DFT results

Crystal	Symmetry	System	Theory	Result
SrSc2FeO6	R-3	-	HSE	density of states within about 0.4 eV of the Fermi level 0.270 states/eV per atom; spin polarisation near the Fermi level 100 %; largest spin moment on one atom 3.729 μB
In4La3Ge	No. 140	V_In^{×} center, 32-atom supercell	r²SCAN	density of states within about 0.4 eV of the Fermi level 0.626 states/eV per atom
La2PdCu3Ge4	P-4m2	neutral Cu vacancy (5-fold site), 30-atom cell	HSE	density of states within about 0.4 eV of the Fermi level 0.362 states/eV per atom
PtAg3	P-6m2	-	r²SCAN	density of states within about 0.4 eV of the Fermi level 0.324 states/eV per atom